formula & space group & method & result & lab value \\
\hline
RbCu$_{2}$I$_{3}$ & Cmcm & r2SCAN+rVV10 & volume 33.3 Å³ per atom & - \\
Fe2MnAl & I4/mmm & DFT (r2SCAN) & enthalpy of formation -0.10 eV atom⁻¹ & - \\
TlNO3 & Pmmn & DFT (r2SCAN) & enthalpy of formation -0.58 eV atom⁻¹ & TlNO3 (Pnma): formation enthalpy = -242.6 kJ/mol, or -0.5029 eV/atom (298.15 K) \\
PbBeSiO$_{4}$ & P6$_{3}$ & DFT (PBE) & calculated smallest direct gap 4.08 eV & - \\
BaCaCu & P6$_{3}$/mmc & DFT (r2SCAN) & net magnetization 0.00 μB per atom & - \\
GdCr$_{2}$Si$_{2}$ & I4/mmm & DFT (r2SCAN) & bulk modulus B$_{0}$ 98 GPa & - \\
Ba3Gd4O9 & R32 & DFT (r2SCAN) & max. atomic moment 6.83 μ_B; magnetisation μ$_{0M}$ 0.00 T; magnetic energy difference ΔE = E$_{other}$ − E$_{FM}$ (lowest-energy other order) -2 meV per magnetic atom & - \\
Sc$_{3}$Pt$_{2}$ & R$\bar{3}$ & DFT (r2SCAN) & enthalpy of formation -1.11 eV atom⁻¹ & - \\
MnNi$_{4}$P & Pmn2$_{1}$ & DFT (r2SCAN) & D$_{calc}$ 7.85 g/cm3; signed distance to the hull of all other phases (positive above) 80 meV/atom; E$_{coh}$ 4.53 eV atom⁻¹; electronic DOS g(E$_{F}$) 0.71 per eV per atom & - \\
PaRh2Ga & No. 225 & DFT (r2SCAN) & enthalpy of formation -0.69 eV atom⁻¹ & - \\
Pb$_{2}$ThO$_{4}$ & I4/mmm & DFT (r2SCAN) & volume 18.4 Å³ per atom & - \\
Rb$_{3}$CoO$_{3}$(O$_{2}$) & P2$_{1}$/m & r2SCAN+U & volume 18.0 Å³ per atom & - \\